Calculated properties

C18H20N4O8 [#2] by r²SCAN+rVV10 => electron effective mass me* at 9° to [110] 2.5 m₀, electron effective mass me* at 6° to [1−10] 14 m₀
Ag3ScSb3Se8 [#166] by r2SCAN meta-GGA => bare conduction-electron plasma energy Ep 2.88 eV, lowest bare plasma energy over all polarisations 2.48 eV, lowest volume plasmon energy Ep 0.78 eV, spectral width of the transmission window above the plasmon 0.00 eV, solar absorptance of an opaque sample 54 %, light transmittance τv of a 10 nm layer 20 %